Simulation summary

crystal & space group & case & method & remark & density of states within about 0.4 eV of the Fermi level [states/eV per atom] \\
\hline
hexagonal YCo3B2 & #191 & - & DFT-PBE & - & 0.586 \\
trigonal SnGe6C & #156 & V_Ge× (site 4 of 6), supercell of 32 atoms & DFT-PBEsol & - & 0.235 \\
trigonal Sn6C5Ge & #156 & - & rVV10 & - & 0.216 \\
hexagonal NbWSe4 & #187 & Sc_W, substituted fraction x = 1/4 & GFN1-xTB (tight binding) & - & 0.896 \\
monoclinic ordered TiGe0.25Si1.75 & #5 & - & DFT-PBEsol & - & 0.363 \\
orthorhombic WMo2ReSe8 & #25 & - & GFN1-xTB (tight binding) & doubtful: it relaxed to a cell whose proportions differ from the given one's by over 8% & 0.245 \\
trigonal NbMoSe3S & #156 & - & r2SCAN+rVV10 & - & 0.397 \\
NaZnSb & P4/nmm & Ga substituting for Zn, 1 in 8 & DFT-r2SCAN & - & 0.080 \\